Formula; Space group; Case; Functional; Remark; Result
RuAu3; Pm-3m; -; DFT-PBEsol; -; bulk modulus B 203 GPa
BiGaSO6; P312; -; DFT (r2SCAN); -; average electron effective mass 0.71 m₀
Li3Te; Pm-3m; -; TM; -; density of states N(E) averaged over approximately EF ± 0.2 eV 0.155 states/eV per atom
B4PNSb2; R3m; -; PET-OMAD-S (machine-learned potential); -; lowest q = 0 optical phonon frequency ν_opt (minus sign if imaginary) -56.92 cm^-1
AgCu2AuSn2; I4mm; +3.6% shear strain between [110] and [001]; DFT (r2SCAN); doubtful: two programs disagree under PBEsol; maximum first-shell Ag–neighbour separation r_max 3.316 Å
α-PtO2; P63mc; biaxially strained by +1% in the (0001) plane; rev-vdW-DF2; doubtful; κL along the c axis at 300 K 3.590 W/m·K
Al4S2TeSe3; P1; -; SCAN+rVV10; -; formation energy per atom -0.97 eV/atom
ScZr2Si; I-4m2; -; DFT (r2SCAN); -; "density of states N(E) averaged over approximately EF ± 0.2 eV 0.894 states/eV per atom; ⟨vF⟩ 2.696 10⁵ m/s; ħω_p (directional average) 3.199 eV; basal-plane Drude plasma energy ħω_p 3.573 eV; Drude plasma frequency for light polarized along c 2.272 eV; direction-averaged ρλ 13.95 10⁻¹⁶ Ω m²"